Task: estimate the r2SCAN result for the (10-10) surface of La3RhAl3Sn2 (P-62m) (12.9 Å film).
Answer: average nearest-neighbour interatomic distance 2.833 angstrom, film thickness t from the outermost nuclear positions 11.44 angstrom and minimum interatomic distance 2.666 angstrom

Q: What does r2SCAN give for HfRuSi(100) surface (Pnma, no. 62) (15.9 Å film)?
A: The average nearest-neighbour interatomic distance is 2.525 angstrom, the film thickness t from the outermost nuclear positions is 15.66 angstrom and the minimum interatomic distance is 2.377 angstrom.

Q: What does r2SCAN give for ordered Zr0.5Ti0.5PtSi(010) surface (Pmc2_1, no. 26) (22.3 Å film)?
A: The average nearest-neighbour interatomic distance is 2.509 angstrom, the film thickness t from the outermost nuclear positions is 21.02 angstrom and the minimum interatomic distance is 2.366 angstrom.

Task: estimate the r2SCAN result for the (010) surface of NiAu5Cu6 (Cmmm) (5.8 Å film).
Answer: average nearest-neighbour interatomic distance 2.579 angstrom, film thickness t from the outermost nuclear positions 4.044 angstrom and minimum interatomic distance 2.512 angstrom